Calculated properties

RuLa2 in Pnma, No. 62 by r2SCAN -> bulk modulus K 47 GPa